Simulation summary

According to r²SCAN+rVV10, acetylacetone (enol) adsorbed on a free sheet of graphene (coverage 0.77 per nm², intact) has a minimum non-bonding separation of adsorbate H from surface C of 2.81 Å.
At the r²SCAN+rVV10 level, H2O adsorbed on Si(111), with one CH3 on each top Si atom (coverage 0.87 per nm², intact) shows a minimum non-bonding separation of adsorbate H from surface C of 2.48 Å and a largest change in O-H bond length on adsorption of 0.002 Å.